DFT results

BaSrSeSO8 (P3m1) was studied in r2SCAN (remark: without LO-TO splitting), where its top optical phonon equals 1161 cm-1.

Within LDA, Cu3S2 (R32) is found to have a volume of 14 Å³/atom.

Within PET-OMat-S (machine-learned potential), Ag2AlBS4 (I-4) is found to have a bulk modulus of 75 GPa.

monoclinic CoAgTe$_4$ (P2/m) was studied in PBEsol, where its density of states within about 0.4 eV of the Fermi level equals 0.538 states/eV per atom and its highest zone-centre vibration of the computed cell equals 244.1 cm⁻¹.